| Crystal | Space group | Case | Theory | Theoretical minimum direct energy gap [eV] |
|---|---|---|---|---|
| AlInZn₃O₆ | R3m, no. 160 | uniaxially strained by +2% along [0001] | HSE06+D3(BJ) | 2.989 |